B2GP-PLYP-D3(BJ)//ωB97X-D3(BJ) run on Br-loss channel forming SiI3⁻ in DEA to gaseous SiBrI3 (remark: not checked against measurements) finished: Eth (thermochemical, 0 K) = 0.37 eV
rev-vdW-DF2 run on the reaction CH3CH2CH3* → CH3CH2CH2* + H* on Ru(10-15) (remark: this method missed its lab check) finished: activation barrier relative to the adsorbed reactant = 0.47 eV, apparent activation barrier, referenced to the gas-phase reactant = -0.20 eV
rev-vdW-DF2 run on SiClCH3* on Si-terminated t-MoSi2(112) finished: q_Bader(ads) = 0.06 e, work function shift on adsorption at 1 adsorbate per 1.24 nm² = 0.05 eV, wavenumber of the stiffest harmonic adsorbate mode = 3023 1/cm
r²SCAN on HSE06 geometries run on monoclinic HfO2, substitutional nickel impurity at the hafnium site (Ni_Hf), charge 0, spin 1, about C1 symmetry, nucleus: O with 1 Ni at 1.86 Å and 2 Hf at 2.05 to 2.12 Å, 1.86 Å from the atom with the most spin (remark: the ground state is unsure; in a test radical the isotropic part was over 25% off the all-electron value) finished: isotropic ¹⁷O hyperfine constant A_iso = -4.11 MHz, ¹⁷O dipolar hyperfine coupling T (A∥ = a_iso + 2T) = 2.23 MHz
B2GP-PLYP-D3(BJ)//ωB97X-D3(BJ) run on RhH(CO)⁺ + CO + 2e⁻ channel in electron ionization of gas-phase RhH(CO)2 (remark: not checked against measurements) finished: Eth (thermochemical, 0 K) = 10.05 eV
r²SCAN+rVV10 + SOC run on an adatom of Au on free-standing monolayer 2H-MoSe2 (remark: such values missed their lab check) finished: ε(0/+1) − Ev = 0.07 eV, Ec − ε(0/+1) = 1.39 eV, ε(+1/0) − E_vac = -5.41 eV, ε(−1/0) − Ev = 1.27 eV, Ec − ε(−1/0) = 0.19 eV, ε(0/-1) − E_vac = -4.21 eV
r²SCAN+rVV10 run on NbOI2-type NbOCl2 monolayer, in a form with no polar shift, on its own relaxed lattice (remark: not checked against measurements) finished: ΔE relative to the polar phase = 18.33 meV per 8-atom cell
rev-vdW-DF2 run on adsorbed SiH on the Si-terminated (112) surface of tetragonal WSi2, simulation cell of 1.24 nm² in the surface plane (remark: the surface itself rearranges) finished: WF at 12.1 per nm² = 4.45 eV, average net Bader charge on each adsorbate at 12.1 nm^-2 = -0.01 e